DFT results

MACE-MPA-0+D3(BJ) (machine-learned potential) predicts that Zr<sub>3</sub>S<sub>4</sub>Se<sub>2</sub> in P31m, trigonal has an ω<sub>max</sub>(Γ) of the simulation cell of 306.0 cm^-1.